Relaxed structures from a DFT study of Mg at the coincidence interface of Mo(110) with Ti(0001)

They can include metastable forms and reference structures, such as a clean host or a free molecule. Learned potentials proposed many of the starting structures, and made any amorphous part.

A periodic cell (MgMo89Ti56), relaxed in r2SCAN with the first 29 atoms held:
146
Lattice="0 7.7175 0 -13.6428 0 0 -0.4604 0.2847 22.5876" pbc="T T T"
Ti -8.291 3.054 19.287
Ti -9.329 5.986 19.28
Ti -10.351 1.197 19.369
Ti -13.25 1.734 19.386
Ti -2.464 1.994 19.376
Ti -5.329 2.305 19.384
Ti -11.328 4.028 19.397
Ti -0.557 4.403 19.378
Ti -3.414 4.654 19.372
Ti -6.286 5.035 19.383
Ti -12.299 6.763 19.404
Ti -1.513 7.059 19.379
Ti -4.371 7.33 19.373
Ti -7.268 7.846 19.357
Mo -0.627 0.633 21.62
Mo -8.83 0.688 21.631
Mo -3.367 0.73 21.611
Mo -9.736 3.237 21.642
Mo -1.538 3.235 21.611
Mo -4.283 3.332 21.618
Mo -13.357 5.752 21.632
Mo -2.453 5.841 21.608
Mo -7.922 5.859 21.638
Mo -5.194 5.923 21.632
Mo -11.559 0.61 21.684
Mo -6.092 0.772 21.662
Mo -12.452 3.169 21.651
Mo -7.003 3.317 21.664
Mo -10.648 5.784 21.671
Mo -1.997 1.693 1.233
Mo -0.178 4.25 1.239
Mo -2.908 4.274 1.232
Mo -1.089 6.83 1.232
Mo -3.816 6.851 1.239
Mo -12.912 1.675 1.251
Mo -10.168 1.666 1.284
Mo -7.458 1.709 1.296
Mo -4.727 1.71 1.251
Mo -11.082 4.236 1.268
Mo -8.361 4.266 1.304
Mo -5.639 4.287 1.256
Mo -12 6.815 1.263
Mo -9.263 6.822 1.299
Mo -6.551 6.861 1.276
Mo -11.097 0.403 3.49
Mo -8.356 0.406 3.493
Mo -5.62 0.408 3.485
Mo -2.903 0.409 3.476
Mo -0.183 0.398 3.477
Mo -12.007 2.97 3.481
Mo -9.274 2.98 3.496
Mo -6.53 2.979 3.492
Mo -3.809 2.987 3.478
Mo -1.094 2.976 3.473
Mo -12.919 5.54 3.472
Mo -10.188 5.551 3.495
Mo -7.439 5.55 3.487
Mo -4.715 5.557 3.481
Mo -1.996 5.551 3.473
Mo -12.923 1.696 5.709
Mo -10.184 1.691 5.704
Mo -7.442 1.69 5.712
Mo -4.715 1.696 5.72
Mo -1.996 1.69 5.718
Mo -11.104 4.27 5.707
Mo -8.353 4.262 5.705
Mo -5.625 4.271 5.721
Mo -2.902 4.266 5.718
Mo -0.178 4.26 5.72
Mo -12.012 6.839 5.705
Mo -9.264 6.829 5.707
Mo -6.541 6.845 5.725
Mo -3.807 6.838 5.719
Mo -1.09 6.833 5.717
Mo -11.1 0.367 7.885
Mo -8.387 0.447 7.935
Mo -5.625 0.418 7.94
Mo -0.18 0.381 7.943
Mo -11.978 2.939 7.939
Mo -9.265 3.017 7.883
Mo -6.534 3.006 7.937
Mo -1.089 2.97 7.945
Mo -12.907 5.523 7.936
Mo -10.182 5.55 7.888
Mo -7.453 5.582 7.93
Mo -2.901 0.405 7.962
Mo -3.81 2.985 7.961
Mo -1.994 5.54 7.962
Mo -4.717 5.567 7.957
Mo -12.973 1.626 10.116
Mo -7.391 1.768 10.103
Mo -8.367 4.299 10.122
Mo -11.989 6.802 10.126
Mo -6.55 6.919 10.144
Mg -10.186 1.685 10.183
Mo -4.726 1.743 10.163
Mo -1.994 1.659 10.169
Mo -13.809 4.194 10.156
Mo -11.115 4.305 10.151
Mo -2.906 4.254 10.176
Mo -5.633 4.356 10.154
Mo -9.231 6.792 10.152
Mo -1.084 6.759 10.168
Mo -3.815 6.868 10.171
Ti -2.885 0.386 12.416
Ti -5.735 0.629 12.414
Ti -8.543 1.097 12.417
Ti -11.82 2.307 12.435
Ti -1.006 2.767 12.426
Ti -3.848 3.035 12.414
Ti -6.702 3.324 12.381
Ti -12.723 5.066 12.434
Ti -1.945 5.446 12.421
Ti -4.791 5.685 12.415
Ti -7.652 6.071 12.425
Ti -13.654 7.81 12.401
Ti -9.668 4.091 12.51
Ti -10.739 7.051 12.497
Ti -7.317 0.244 14.724
Ti -10.337 1.097 14.659
Ti -2.483 2.01 14.744
Ti -5.374 2.441 14.71
Ti -8.288 3.07 14.726
Ti -11.361 3.858 14.736
Ti -0.553 4.315 14.742
Ti -3.44 4.705 14.744
Ti -6.35 5.18 14.706
Ti -9.313 5.958 14.733
Ti -1.503 7.034 14.729
Ti -4.396 7.421 14.731
Ti -13.251 1.591 14.761
Ti -12.318 6.593 14.757
Ti -5.745 0.781 17.05
Ti -6.68 3.498 17.044
Ti -2.877 0.358 17.056
Ti -8.666 1.284 17.062
Ti -11.657 2.111 17.079
Ti -0.951 2.663 17.063
Ti -3.848 3.059 17.059
Ti -9.688 4.138 17.051
Ti -12.632 4.893 17.094
Ti -1.911 5.381 17.052
Ti -4.801 5.774 17.054
Ti -7.638 6.23 17.06
Ti -10.705 7.025 17.066
Ti -13.631 7.639 17.084

A periodic cell (MgMo89Ti56), relaxed in r2SCAN with the first 29 atoms held:
146
Lattice="0 7.7175 0 -13.6428 0 0 -0.4604 0.2847 22.5876" pbc="T T T"
Ti -8.291 3.054 19.287
Ti -9.329 5.986 19.28
Ti -10.351 1.197 19.369
Ti -13.25 1.734 19.386
Ti -2.464 1.994 19.376
Ti -5.329 2.305 19.384
Ti -11.328 4.028 19.397
Ti -0.557 4.403 19.378
Ti -3.414 4.654 19.372
Ti -6.286 5.035 19.383
Ti -12.299 6.763 19.404
Ti -1.513 7.059 19.379
Ti -4.371 7.33 19.373
Ti -7.268 7.846 19.357
Mo -0.627 0.633 21.62
Mo -8.83 0.688 21.631
Mo -3.367 0.73 21.611
Mo -9.736 3.237 21.642
Mo -1.538 3.235 21.611
Mo -4.283 3.332 21.618
Mo -13.357 5.752 21.632
Mo -2.453 5.841 21.608
Mo -7.922 5.859 21.638
Mo -5.194 5.923 21.632
Mo -11.559 0.61 21.684
Mo -6.092 0.772 21.662
Mo -12.452 3.169 21.651
Mo -7.003 3.317 21.664
Mo -10.648 5.784 21.671
Mo -4.728 1.712 1.25
Mo -2 1.697 1.229
Mo -2.908 4.276 1.233
Mo -0.178 4.252 1.238
Mo -1.089 6.832 1.234
Mo -3.818 6.853 1.238
Mo -12.913 1.678 1.25
Mo -10.169 1.67 1.283
Mo -7.46 1.712 1.295
Mo -11.083 4.239 1.269
Mo -8.362 4.27 1.303
Mo -5.642 4.291 1.26
Mo -12 6.818 1.261
Mo -9.263 6.824 1.301
Mo -6.551 6.863 1.273
Mo -11.1 0.407 3.49
Mo -8.357 0.411 3.488
Mo -5.625 0.414 3.485
Mo -2.905 0.414 3.474
Mo -0.189 0.403 3.469
Mo -12.008 2.976 3.482
Mo -9.275 2.986 3.494
Mo -6.532 2.983 3.489
Mo -3.812 2.99 3.477
Mo -1.093 2.979 3.475
Mo -12.919 5.546 3.476
Mo -10.191 5.555 3.494
Mo -7.445 5.555 3.494
Mo -4.719 5.563 3.48
Mo -2.002 5.557 3.471
Mo -12.923 1.7 5.705
Mo -10.181 1.692 5.706
Mo -7.455 1.704 5.721
Mo -4.719 1.704 5.718
Mo -1.999 1.697 5.717
Mo -11.102 4.272 5.704
Mo -8.358 4.267 5.71
Mo -5.631 4.279 5.721
Mo -2.906 4.273 5.715
Mo -0.192 4.275 5.708
Mo -12.018 6.849 5.707
Mo -9.271 6.84 5.705
Mo -6.54 6.849 5.719
Mo -3.812 6.849 5.716
Mo -1.088 6.838 5.721
Mo -11.09 0.402 7.897
Mo -8.372 0.442 7.915
Mo -5.631 0.435 7.946
Mo -0.181 0.389 7.944
Mo -12.018 2.939 7.884
Mo -9.302 3.019 7.93
Mo -6.542 3.005 7.932
Mo -1.095 2.968 7.944
Mo -12.892 5.518 7.949
Mo -10.176 5.58 7.888
Mo -7.458 5.593 7.932
Mo -2.004 5.557 7.947
Mo -2.908 0.411 7.96
Mo -3.815 2.994 7.959
Mo -4.725 5.572 7.954
Mo -12.904 1.658 10.122
Mo -7.446 1.771 10.116
Mo -0.236 4.211 10.124
Mo -8.292 4.323 10.13
Mo -9.281 6.85 10.149
Mo -12.034 6.857 10.141
Mo -6.54 6.95 10.131
Mo -10.149 1.61 10.154
Mo -1.999 1.653 10.171
Mo -4.728 1.762 10.163
Mg -11.097 4.235 10.184
Mo -5.643 4.349 10.153
Mo -2.911 4.273 10.167
Mo -1.079 6.795 10.163
Mo -3.823 6.867 10.17
Ti -2.891 0.391 12.416
Ti -5.745 0.649 12.405
Ti -0.95 2.773 12.402
Ti -3.827 3.045 12.41
Ti -6.686 3.329 12.416
Ti -12.76 5.055 12.398
Ti -1.946 5.442 12.417
Ti -4.796 5.7 12.41
Ti -7.66 6.073 12.399
Ti -13.675 7.772 12.425
Ti -8.648 1.187 12.451
Ti -11.69 2.124 12.459
Ti -9.53 4.037 12.543
Ti -10.641 6.942 12.534
Ti -7.316 0.236 14.709
Ti -10.316 1.051 14.746
Ti -13.243 1.591 14.75
Ti -2.455 2.016 14.727
Ti -5.346 2.434 14.716
Ti -11.335 3.834 14.655
Ti -0.555 4.313 14.746
Ti -3.441 4.711 14.739
Ti -6.355 5.182 14.699
Ti -12.313 6.581 14.738
Ti -1.51 7.023 14.734
Ti -4.401 7.422 14.734
Ti -8.262 3.028 14.759
Ti -9.282 5.917 14.762
Ti -2.873 0.364 17.049
Ti -5.75 0.778 17.047
Ti -8.645 1.263 17.081
Ti -11.664 2.12 17.082
Ti -0.951 2.652 17.064
Ti -3.83 3.056 17.06
Ti -6.664 3.503 17.052
Ti -9.694 4.12 17.062
Ti -12.617 4.884 17.075
Ti -1.908 5.378 17.052
Ti -4.795 5.769 17.053
Ti -7.626 6.231 17.063
Ti -10.711 7.011 17.073
Ti -13.616 7.632 17.079

A periodic cell (MgMo89Ti56), relaxed in r2SCAN with the first 29 atoms held:
146
Lattice="0 7.7175 0 -13.6428 0 0 -0.4604 0.2847 22.5876" pbc="T T T"
Ti -8.291 3.054 19.287
Ti -9.329 5.986 19.28
Ti -10.351 1.197 19.369
Ti -13.25 1.734 19.386
Ti -2.464 1.994 19.376
Ti -5.329 2.305 19.384
Ti -11.328 4.028 19.397
Ti -0.557 4.403 19.378
Ti -3.414 4.654 19.372
Ti -6.286 5.035 19.383
Ti -12.299 6.763 19.404
Ti -1.513 7.059 19.379
Ti -4.371 7.33 19.373
Ti -7.268 7.846 19.357
Mo -0.627 0.633 21.62
Mo -8.83 0.688 21.631
Mo -3.367 0.73 21.611
Mo -9.736 3.237 21.642
Mo -1.538 3.235 21.611
Mo -4.283 3.332 21.618
Mo -13.357 5.752 21.632
Mo -2.453 5.841 21.608
Mo -7.922 5.859 21.638
Mo -5.194 5.923 21.632
Mo -11.559 0.61 21.684
Mo -6.092 0.772 21.662
Mo -12.452 3.169 21.651
Mo -7.003 3.317 21.664
Mo -10.648 5.784 21.671
Mo -4.723 1.703 1.246
Mo -1.995 1.688 1.232
Mo -0.176 4.245 1.237
Mo -2.904 4.268 1.232
Mo -3.814 6.845 1.24
Mo -1.085 6.823 1.235
Mo -12.91 1.669 1.251
Mo -10.166 1.659 1.283
Mo -7.457 1.702 1.295
Mo -11.08 4.23 1.27
Mo -8.361 4.26 1.302
Mo -5.638 4.282 1.258
Mo -11.998 6.809 1.263
Mo -9.261 6.814 1.301
Mo -6.549 6.855 1.274
Mo -11.095 0.391 3.487
Mo -8.354 0.394 3.494
Mo -5.618 0.398 3.486
Mo -2.897 0.4 3.475
Mo -0.18 0.389 3.475
Mo -12.005 2.959 3.476
Mo -9.269 2.969 3.497
Mo -6.523 2.968 3.483
Mo -3.804 2.975 3.477
Mo -1.086 2.964 3.474
Mo -12.911 5.529 3.48
Mo -10.183 5.541 3.494
Mo -7.436 5.538 3.491
Mo -4.708 5.545 3.478
Mo -1.991 5.539 3.474
Mo -12.906 1.672 5.72
Mo -10.184 1.681 5.706
Mo -7.435 1.674 5.707
Mo -4.708 1.68 5.718
Mo -1.989 1.674 5.717
Mo -8.345 4.241 5.707
Mo -2.893 4.247 5.717
Mo -0.176 4.244 5.716
Mo -11.094 4.25 5.707
Mo -5.624 4.256 5.725
Mo -12.007 6.824 5.711
Mo -9.264 6.82 5.702
Mo -6.524 6.82 5.713
Mo -3.8 6.822 5.717
Mo -1.082 6.816 5.717
Mo -11.059 0.347 7.932
Mo -8.344 0.432 7.883
Mo -5.613 0.407 7.938
Mo -0.17 0.374 7.942
Mo -11.987 2.929 7.929
Mo -9.267 2.965 7.89
Mo -6.529 2.986 7.933
Mo -12.903 5.501 7.941
Mo -10.182 5.499 7.885
Mo -4.706 5.539 7.942
Mo -7.466 5.574 7.938
Mo -2.892 0.385 7.961
Mo -1.076 2.941 7.959
Mo -3.799 2.968 7.959
Mo -1.983 5.524 7.961
Mo -12.896 1.59 10.143
Mo -7.448 1.709 10.11
Mo -11.067 4.217 10.138
Mo -8.312 4.214 10.137
Mo -5.635 4.31 10.149
Mo -12.061 6.752 10.118
Mo -6.48 6.887 10.107
Mo -1.987 1.633 10.176
Mo -10.194 1.73 10.155
Mo -4.715 1.739 10.159
Mo -13.809 4.144 10.162
Mo -2.895 4.248 10.172
Mg -9.265 6.823 10.177
Mo -3.808 6.841 10.166
Mo -1.073 6.758 10.168
Ti -2.911 0.378 12.416
Ti -5.763 0.647 12.377
Ti -11.766 2.33 12.446
Ti -0.999 2.776 12.422
Ti -3.848 3.027 12.413
Ti -6.702 3.365 12.411
Ti -12.71 5.11 12.409
Ti -1.947 5.441 12.418
Ti -4.8 5.683 12.412
Ti -7.61 6.069 12.381
Ti -13.708 7.799 12.434
Ti -8.725 1.331 12.479
Ti -9.768 4.263 12.516
Ti -10.864 7.247 12.486
Ti -7.338 0.31 14.706
Ti -10.39 1.133 14.741
Ti -13.252 1.607 14.748
Ti -2.489 2.015 14.74
Ti -5.388 2.463 14.704
Ti -8.325 3.157 14.72
Ti -0.561 4.336 14.735
Ti -3.453 4.722 14.733
Ti -6.372 5.228 14.706
Ti -9.358 6.05 14.671
Ti -1.539 7.038 14.747
Ti -4.426 7.451 14.719
Ti -11.383 3.875 14.76
Ti -12.324 6.598 14.771
Ti -5.763 0.788 17.044
Ti -6.687 3.515 17.043
Ti -4.805 5.789 17.05
Ti -7.659 6.258 17.04
Ti -2.897 0.371 17.057
Ti -8.665 1.309 17.061
Ti -11.677 2.132 17.097
Ti -0.957 2.672 17.06
Ti -3.855 3.071 17.056
Ti -9.696 4.175 17.052
Ti -12.658 4.908 17.101
Ti -1.923 5.383 17.058
Ti -10.707 7.03 17.074
Ti -13.636 7.659 17.085

A periodic cell (MgMo89Ti56), relaxed in r2SCAN with the first 29 atoms held:
146
Lattice="0 7.7175 0 -13.6428 0 0 -0.4604 0.2847 22.5876" pbc="T T T"
Ti -8.291 3.054 19.287
Ti -9.329 5.986 19.28
Ti -10.351 1.197 19.369
Ti -13.25 1.734 19.386
Ti -2.464 1.994 19.376
Ti -5.329 2.305 19.384
Ti -11.328 4.028 19.397
Ti -0.557 4.403 19.378
Ti -3.414 4.654 19.372
Ti -6.286 5.035 19.383
Ti -12.299 6.763 19.404
Ti -1.513 7.059 19.379
Ti -4.371 7.33 19.373
Ti -7.268 7.846 19.357
Mo -0.627 0.633 21.62
Mo -8.83 0.688 21.631
Mo -3.367 0.73 21.611
Mo -9.736 3.237 21.642
Mo -1.538 3.235 21.611
Mo -4.283 3.332 21.618
Mo -13.357 5.752 21.632
Mo -2.453 5.841 21.608
Mo -7.922 5.859 21.638
Mo -5.194 5.923 21.632
Mo -11.559 0.61 21.684
Mo -6.092 0.772 21.662
Mo -12.452 3.169 21.651
Mo -7.003 3.317 21.664
Mo -10.648 5.784 21.671
Mo -12.912 1.677 1.248
Mo -4.728 1.712 1.248
Mo -1.998 1.696 1.232
Mo -2.91 4.276 1.228
Mo -0.178 4.251 1.238
Mo -1.089 6.831 1.234
Mo -3.816 6.852 1.24
Mo -10.169 1.668 1.285
Mo -7.458 1.71 1.292
Mo -11.084 4.24 1.268
Mo -8.363 4.268 1.302
Mo -5.641 4.29 1.258
Mo -12.001 6.817 1.263
Mo -9.263 6.824 1.299
Mo -6.553 6.863 1.277
Mo -11.102 0.406 3.488
Mo -8.361 0.411 3.495
Mo -5.624 0.413 3.485
Mo -2.908 0.414 3.472
Mo -0.186 0.403 3.474
Mo -12.009 2.975 3.484
Mo -9.273 2.985 3.488
Mo -6.533 2.984 3.489
Mo -3.811 2.989 3.476
Mo -1.097 2.978 3.467
Mo -12.917 5.545 3.478
Mo -10.189 5.555 3.491
Mo -7.444 5.554 3.489
Mo -4.718 5.56 3.48
Mo -1.998 5.554 3.475
Mo -12.926 1.701 5.708
Mo -10.188 1.696 5.707
Mo -7.449 1.699 5.711
Mo -4.721 1.705 5.716
Mo -1.991 1.693 5.723
Mo -11.094 4.265 5.703
Mo -8.366 4.273 5.716
Mo -5.629 4.279 5.718
Mo -2.906 4.27 5.717
Mo -0.186 4.268 5.71
Mo -12.015 6.842 5.702
Mo -9.271 6.836 5.707
Mo -6.541 6.849 5.719
Mo -3.811 6.847 5.715
Mo -1.099 6.844 5.707
Mo -11.075 0.42 7.889
Mo -8.373 0.444 7.917
Mo -5.633 0.428 7.942
Mo -2.914 0.415 7.948
Mo -11.993 2.966 7.916
Mo -9.277 3.004 7.899
Mo -6.543 3.011 7.934
Mo -12.931 5.501 7.886
Mo -10.209 5.574 7.931
Mo -7.459 5.584 7.926
Mo -13.801 0.373 7.959
Mo -3.816 2.989 7.957
Mo -1.095 2.965 7.953
Mo -2.003 5.543 7.951
Mo -4.725 5.571 7.955
Mo -12.951 1.669 10.124
Mo -7.437 1.791 10.099
Mo -13.798 4.221 10.144
Mo -8.354 4.309 10.12
Mo -1.143 6.79 10.14
Mo -6.553 6.93 10.137
Mo -10.192 1.676 10.158
Mo -4.735 1.747 10.161
Mo -1.992 1.673 10.169
Mo -11.064 4.169 10.151
Mo -2.911 4.254 10.175
Mo -5.639 4.355 10.15
Mg -12.013 6.786 10.158
Mo -9.199 6.863 10.171
Mo -3.823 6.873 10.164
Ti -2.889 0.385 12.411
Ti -5.749 0.646 12.401
Ti -8.638 1.166 12.423
Ti -0.982 2.746 12.43
Ti -3.841 3.04 12.411
Ti -6.697 3.333 12.383
Ti -1.91 5.441 12.405
Ti -4.785 5.696 12.407
Ti -7.667 6.051 12.421
Ti -13.692 7.772 12.382
Ti -11.684 2.143 12.475
Ti -9.683 4.098 12.514
Ti -12.658 4.93 12.456
Ti -10.569 6.978 12.562
Ti -7.331 0.24 14.701
Ti -13.245 1.581 14.74
Ti -2.475 2.004 14.738
Ti -5.369 2.438 14.712
Ti -8.276 3.054 14.72
Ti -0.551 4.313 14.748
Ti -3.425 4.714 14.729
Ti -6.333 5.179 14.705
Ti -12.302 6.57 14.684
Ti -1.51 7.026 14.732
Ti -4.406 7.425 14.727
Ti -10.316 1.059 14.761
Ti -11.335 3.812 14.76
Ti -9.281 5.897 14.784
Ti -5.748 0.776 17.045
Ti -6.681 3.502 17.043
Ti -2.876 0.36 17.051
Ti -8.642 1.275 17.072
Ti -11.679 2.111 17.097
Ti -0.945 2.65 17.061
Ti -3.838 3.062 17.053
Ti -9.675 4.101 17.067
Ti -12.628 4.899 17.09
Ti -1.915 5.374 17.055
Ti -4.788 5.768 17.055
Ti -7.62 6.238 17.064
Ti -10.718 7.002 17.074
Ti -13.614 7.63 17.065

A periodic cell (MgMo89Ti56), relaxed in r2SCAN with the first 29 atoms held:
146
Lattice="0 7.7175 0 -13.6428 0 0 -0.4604 0.2847 22.5876" pbc="T T T"
Ti -8.291 3.054 19.287
Ti -9.329 5.986 19.28
Ti -10.351 1.197 19.369
Ti -13.25 1.734 19.386
Ti -2.464 1.994 19.376
Ti -5.329 2.305 19.384
Ti -11.328 4.028 19.397
Ti -0.557 4.403 19.378
Ti -3.414 4.654 19.372
Ti -6.286 5.035 19.383
Ti -12.299 6.763 19.404
Ti -1.513 7.059 19.379
Ti -4.371 7.33 19.373
Ti -7.268 7.846 19.357
Mo -0.627 0.633 21.62
Mo -8.83 0.688 21.631
Mo -3.367 0.73 21.611
Mo -9.736 3.237 21.642
Mo -1.538 3.235 21.611
Mo -4.283 3.332 21.618
Mo -13.357 5.752 21.632
Mo -2.453 5.841 21.608
Mo -7.922 5.859 21.638
Mo -5.194 5.923 21.632
Mo -11.559 0.61 21.684
Mo -6.092 0.772 21.662
Mo -12.452 3.169 21.651
Mo -7.003 3.317 21.664
Mo -10.648 5.784 21.671
Mo -1.998 1.7 1.231
Mo -2.908 4.281 1.232
Mo -0.178 4.256 1.236
Mo -1.089 6.836 1.233
Mo -3.82 6.858 1.235
Mo -12.913 1.683 1.25
Mo -10.169 1.675 1.282
Mo -7.46 1.716 1.297
Mo -4.727 1.717 1.25
Mo -11.083 4.244 1.269
Mo -8.361 4.273 1.3
Mo -5.642 4.296 1.257
Mo -12.002 6.824 1.26
Mo -9.264 6.829 1.3
Mo -6.552 6.868 1.276
Mo -11.1 0.416 3.486
Mo -8.36 0.421 3.489
Mo -5.626 0.42 3.487
Mo -2.905 0.421 3.478
Mo -0.186 0.412 3.475
Mo -12.011 2.984 3.48
Mo -9.278 2.996 3.495
Mo -6.533 2.992 3.49
Mo -3.817 2.999 3.474
Mo -1.096 2.988 3.471
Mo -12.92 5.555 3.479
Mo -10.188 5.565 3.485
Mo -7.446 5.565 3.491
Mo -4.718 5.569 3.48
Mo -2.004 5.563 3.465
Mo -12.925 1.711 5.7
Mo -10.185 1.706 5.706
Mo -7.451 1.716 5.715
Mo -4.72 1.718 5.718
Mo -2.008 1.713 5.706
Mo -11.103 4.284 5.706
Mo -8.361 4.284 5.707
Mo -5.632 4.295 5.717
Mo -2.899 4.281 5.723
Mo -0.193 4.287 5.706
Mo -12.007 6.852 5.698
Mo -9.28 6.859 5.716
Mo -6.541 6.865 5.718
Mo -3.814 6.858 5.718
Mo -1.094 6.853 5.712
Mo -11.119 0.439 7.935
Mo -5.635 0.446 7.949
Mo -0.202 0.373 7.884
Mo -8.377 0.46 7.92
Mo -11.983 3.01 7.89
Mo -9.285 3.031 7.906
Mo -6.546 3.022 7.936
Mo -3.824 3.009 7.947
Mo -12.904 5.556 7.926
Mo -10.185 5.588 7.894
Mo -7.462 5.606 7.931
Mo -2.913 0.42 7.954
Mo -1.07 2.967 7.964
Mo -4.727 5.584 7.955
Mo -2.008 5.559 7.957
Mg -12.933 1.656 10.14
Mo -2.056 1.681 10.148
Mo -7.455 1.804 10.117
Mo -0.217 4.254 10.128
Mo -8.349 4.372 10.101
Mo -11.981 6.764 10.141
Mo -9.267 6.89 10.136
Mo -6.55 6.96 10.14
Mo -10.112 1.732 10.185
Mo -4.736 1.769 10.159
Mo -11.101 4.259 10.153
Mo -2.906 4.288 10.171
Mo -5.648 4.359 10.154
Mo -1.061 6.823 10.157
Mo -3.826 6.869 10.174
Ti -2.857 0.384 12.403
Ti -5.73 0.64 12.403
Ti -8.628 1.082 12.43
Ti -0.977 2.736 12.381
Ti -3.825 3.04 12.41
Ti -6.689 3.317 12.389
Ti -12.667 4.917 12.436
Ti -1.926 5.423 12.427
Ti -4.787 5.693 12.411
Ti -7.647 6.03 12.388
Ti -11.566 2.08 12.517
Ti -9.612 3.978 12.477
Ti -10.663 6.902 12.524
Ti -13.613 7.647 12.459
Ti -7.3 0.202 14.707
Ti -13.232 1.562 14.693
Ti -2.459 1.998 14.73
Ti -5.359 2.422 14.714
Ti -8.274 3.004 14.714
Ti -11.315 3.798 14.748
Ti -0.547 4.29 14.735
Ti -3.432 4.695 14.742
Ti -6.342 5.16 14.704
Ti -9.263 5.867 14.74
Ti -1.505 7.014 14.745
Ti -4.383 7.416 14.726
Ti -10.29 0.986 14.771
Ti -12.293 6.529 14.761
Ti -5.74 0.765 17.048
Ti -0.936 2.636 17.047
Ti -6.675 3.491 17.044
Ti -4.79 5.765 17.049
Ti -2.876 0.352 17.053
Ti -8.633 1.269 17.075
Ti -11.675 2.088 17.087
Ti -3.833 3.05 17.054
Ti -9.668 4.098 17.058
Ti -12.632 4.873 17.097
Ti -1.903 5.36 17.052
Ti -7.632 6.226 17.061
Ti -10.689 6.965 17.077
Ti -13.608 7.633 17.078

A periodic cell (MgMo89Ti56), relaxed in r2SCAN with the first 29 atoms held:
146
Lattice="0 7.7175 0 -13.6428 0 0 -0.4604 0.2847 22.5876" pbc="T T T"
Ti -8.291 3.054 19.287
Ti -9.329 5.986 19.28
Ti -10.351 1.197 19.369
Ti -13.25 1.734 19.386
Ti -2.464 1.994 19.376
Ti -5.329 2.305 19.384
Ti -11.328 4.028 19.397
Ti -0.557 4.403 19.378
Ti -3.414 4.654 19.372
Ti -6.286 5.035 19.383
Ti -12.299 6.763 19.404
Ti -1.513 7.059 19.379
Ti -4.371 7.33 19.373
Ti -7.268 7.846 19.357
Mo -0.627 0.633 21.62
Mo -8.83 0.688 21.631
Mo -3.367 0.73 21.611
Mo -9.736 3.237 21.642
Mo -1.538 3.235 21.611
Mo -4.283 3.332 21.618
Mo -13.357 5.752 21.632
Mo -2.453 5.841 21.608
Mo -7.922 5.859 21.638
Mo -5.194 5.923 21.632
Mo -11.559 0.61 21.684
Mo -6.092 0.772 21.662
Mo -12.452 3.169 21.651
Mo -7.003 3.317 21.664
Mo -10.648 5.784 21.671
Mo -12.911 1.674 1.248
Mo -1.995 1.692 1.23
Mo -0.175 4.248 1.24
Mo -2.906 4.272 1.233
Mo -3.812 6.848 1.236
Mo -1.087 6.828 1.234
Mo -10.165 1.664 1.285
Mo -7.457 1.708 1.293
Mo -4.725 1.708 1.251
Mo -11.08 4.234 1.268
Mo -8.359 4.264 1.304
Mo -5.638 4.287 1.257
Mo -11.997 6.813 1.262
Mo -9.259 6.819 1.299
Mo -6.549 6.86 1.275
Mo -11.097 0.4 3.481
Mo -8.352 0.403 3.495
Mo -5.615 0.407 3.478
Mo -2.899 0.408 3.474
Mo -0.178 0.395 3.474
Mo -12.001 2.967 3.482
Mo -9.269 2.979 3.494
Mo -6.525 2.976 3.489
Mo -3.802 2.983 3.474
Mo -1.087 2.972 3.473
Mo -12.912 5.538 3.474
Mo -10.184 5.549 3.492
Mo -7.438 5.547 3.493
Mo -1.992 5.549 3.473
Mo -4.713 5.555 3.483
Mo -12.913 1.689 5.71
Mo -10.178 1.688 5.706
Mo -7.434 1.687 5.71
Mo -4.716 1.695 5.726
Mo -1.988 1.683 5.714
Mo -11.095 4.266 5.708
Mo -8.349 4.261 5.703
Mo -5.614 4.264 5.713
Mo -2.895 4.258 5.716
Mo -0.175 4.257 5.713
Mo -11.998 6.83 5.716
Mo -9.27 6.836 5.701
Mo -6.529 6.838 5.717
Mo -3.8 6.836 5.718
Mo -1.084 6.826 5.713
Mo -11.083 0.383 7.9
Mo -8.368 0.424 7.91
Mo -5.613 0.423 7.945
Mo -0.166 0.38 7.944
Mo -11.989 2.944 7.92
Mo -9.286 2.968 7.888
Mo -6.553 3.02 7.949
Mo -3.794 2.978 7.947
Mo -12.898 5.524 7.933
Mo -10.149 5.528 7.931
Mo -7.425 5.607 7.885
Mo -2.89 0.402 7.96
Mo -1.074 2.961 7.951
Mo -1.984 5.537 7.96
Mo -4.705 5.566 7.95
Mo -12.912 1.596 10.123
Mo -7.396 1.727 10.097
Mo -5.577 4.328 10.128
Mo -11.998 6.792 10.12
Mo -9.278 6.939 10.143
Mo -6.567 6.896 10.137
Mo -10.157 1.716 10.152
Mo -4.722 1.728 10.159
Mo -1.983 1.654 10.168
Mo -13.799 4.179 10.152
Mo -11.147 4.247 10.17
Mo -2.895 4.248 10.169
Mg -8.348 4.317 10.151
Mo -1.075 6.76 10.165
Mo -3.807 6.867 10.17
Ti -2.89 0.376 12.412
Ti -5.744 0.667 12.421
Ti -8.66 1.221 12.416
Ti -11.73 2.267 12.439
Ti -0.984 2.758 12.418
Ti -3.849 3.027 12.408
Ti -6.662 3.332 12.363
Ti -12.729 5.052 12.435
Ti -1.951 5.436 12.416
Ti -4.815 5.693 12.389
Ti -13.665 7.786 12.407
Ti -7.728 6.162 12.467
Ti -10.704 7.052 12.493
Ti -9.791 4.188 12.578
Ti -7.342 0.284 14.71
Ti -10.358 1.101 14.725
Ti -13.256 1.59 14.746
Ti -2.49 2.013 14.733
Ti -5.382 2.46 14.711
Ti -8.301 3.096 14.694
Ti -0.58 4.322 14.745
Ti -3.458 4.72 14.731
Ti -6.375 5.207 14.701
Ti -12.316 6.587 14.748
Ti -1.519 7.027 14.732
Ti -4.418 7.43 14.722
Ti -11.398 3.84 14.779
Ti -9.343 5.976 14.76
Ti -5.755 0.785 17.048
Ti -6.694 3.51 17.035
Ti -4.809 5.775 17.049
Ti -2.887 0.366 17.051
Ti -8.661 1.299 17.062
Ti -11.682 2.114 17.095
Ti -0.954 2.662 17.06
Ti -3.847 3.069 17.056
Ti -9.685 4.132 17.063
Ti -12.651 4.907 17.1
Ti -1.928 5.382 17.055
Ti -7.639 6.247 17.06
Ti -10.718 7.024 17.073
Ti -13.634 7.644 17.081
